Simulation summary

tetragonal BrLiO2 (#138), (001) plane strained biaxially by -2.4% | r2SCAN+D3(BJ) | V/N: 14 Å³ per atom
hexagonal HfNi6Zn (#187) | HISS | average DOS within approximately ±0.2 eV of the Fermi level: 0.241 states/eV per atom | spin polarisation near the Fermi level: -7.57 % | largest local spin magnetic moment μ_spin: 0.439 μ_B